formula, functional, DMC correction to the cohesive energy [eV/atom]
rock-salt magnesium monosulfide, "diffusion Monte Carlo on cohesion (with LDA's fixed nodes, against r2SCAN+rVV10)", -0.23